GGA-PBEsol run on Co3TaS4 (space group #215) (remark: not the ground state) finished: Poisson's ratio from the Hill-averaged bulk and shear moduli = 0.236, polycrystalline longitudinal elastic wave velocity v_l = 3.408 km/s, transverse wave speed c_T in a polycrystalline solid = 2.004 km/s, elastic Debye temperature θ_D = 252.4 K